Calculated properties

Crystal; Space group; Theory; Remark; Magnetic moment [μ_B/atom]
Ca2Co2AgAuGe4; C222; r²SCAN; not the ground state; 0.34